Q: What does SCAN+rVV10 give for CaTi2In4 (#139)?
A: The cell volume per atom is 21.7 A^3/atom.

Q: What does DD-r2SCANH give for the Se(S) defect in KN2O2SF5 (#11) (1-in-4 replacement)?
A: The calculated largest energy gap near the Fermi level is 6.896 eV and the calculated highest occupied to lowest unoccupied eigenvalue gap is 6.896 eV.

Q: What does MEAM (force field) give for a (100) slab of Nb2Fe (#139) (7.8 Å thin film)?
A: The surface energy γ is 2.42 J/m².

Task: estimate the HSE06 result for Ir substituting for Sn in Sr2SnO4 (Cmce) (1 in 4).
Answer: unit-cell parameter a 5.662 Å, b-axis lattice constant 12.43 Å, lattice constant c 5.801 Å, average distance from the dopant site to its 6 nearest neighbors 2.009 Å and per-atom volume change ΔV/V_0 -1.522 %

Q: What does MACE-MPA-0 (machine-learned potential) give for In3PSb2 (Cm)?
A: The cell volume per atom is 32.7 A^3/atom.

Task: estimate the PBEsol result for Re substituting for Nb in GdNbO4 (C2/c) (1 in 4).
Answer: total magnetization of the cell 30 Bohr magnetons and maximum atom-resolved spin moment 6.893 Bohr magnetons

Q: What does r²SCAN give for AuCd2GaO4 (#39)?
A: The D(E) averaged from about 0.4 eV below to about 0.4 eV above E_F is 0.233 states/eV per atom.

Q: What does PBEsol give for an atomically thin sheet of SnPt2Se6?
A: The electron affinity (EA) is 4.23 eV.